We ran r2SCAN with HSE06 band edges on niobium replacing molybdenum (Nb(Mo)) in wolframite-type MgMoO4 and found that its transition level above valence band (0/-1) is 1.15 eV and its transition level below conduction band (0/-1) is 2.79 eV.

We ran r2SCAN+rVV10 on WSF4 (space group Pca2_1) and found that its nearest neighbours (W–F) is 1.84 Å and its nearest neighbours (W–S) is 2.09 Å.

When the (001) surface of Ru2SeS3 (space group P21) (ending in SeS over 2 Ru) is calculated with r²SCAN, the surface energy is 1.13 J/m².

We ran r²SCAN on B2 HfRu(100) surface (space group Pm-3m) (top layer half a plane of Ru, then Hf) and found that its surface energy is 2.70 J/m².

When YPt2Ge2(001) surface (space group P4/nmm) (top layer Pt, then 2 Ge and, on the other side, top layer Y, then Ge) is calculated with r²SCAN, the mean surface energy is 1.55 J/m² and the mean tensile surface stress averaged over directions is 0.7 N/m.

We ran HSE on a vacancy on the zirconium sublattice (V(Zr)) in Pb5ZrTi4O15 (space group Cmm2) and found that its transition level above valence band (+3/+2) is 0.28 eV, its transition level below conduction band (+3/+2) is 2.93 eV, its transition level above valence band (+2/0) is 0.39 eV, its transition level below conduction band (+2/0) is 2.82 eV, its transition level above valence band (0/-4) is 0.66 eV and its transition level below conduction band (0/-4) is 2.55 eV.

When a disordered solid solution of HfxSn1−xO2 (x = 0.875) (space group P2_1/c) is calculated with HSE, the calculated band gap is 5.20 eV.

When a selenium antisite on the germanium site (Se(Ge)) in Ge3TeSe2 (space group P3m1) (Wyckoff position 1b at (1/3, 2/3, 0.32), growth conditions that minimize the defect formation energy) is calculated with r2SCAN+rVV10 with HSE06 band edges (remark: further charges may be stable), the formation energy with Fermi level in mid gap is 0.87 eV.